Computed values

Formula & Case & Theory & Remark & Co 2p3/2 BE (vs. E$_F$, one-point calibration to experiment) [eV] \\
\hline
bare Co(0001) slab & surface Co atom (bonded to H and 9 Co, and to 2 B of the adsorbate; level with the adsorbate-free surface's top heavy atom) beside reacted B2H6 (split into B2H5 (on Co) and H (on Co)), surface coverage 1.19 nm⁻² & r2SCAN ΔSCF on r2SCAN+rVV10 geometries & its lab check passed, but had no case like this; its calibration, in a metal, may not carry over; other products may be lower; about the mean of a spin-split line & 778.54 \\
adsorbate-free CoSi$_2$(111) cut to expose an intact Si-Co-Si sandwich layer & Co atom (in C2CoNO3; bonded to N and 2 C, and to Si and Co of the surface) of reacted Co(CO)3(NO) (split into C2CoNO3 (on Co and Si) and CO (on Co)), surface coverage 0.91 nm⁻² & r2SCAN ΔSCF on r2SCAN+rVV10 geometries & its lab check passed, but had no case like this; its calibration, in a metal, may not carry over; other products may be lower; less sure for a transition metal in a compound & 779.95 \\